{"formula": "orthorhombic BaSr3O4", "sg": "Cmmm, #65", "xc": "mBEEF", "formation energy [eV per atom]": -2.92}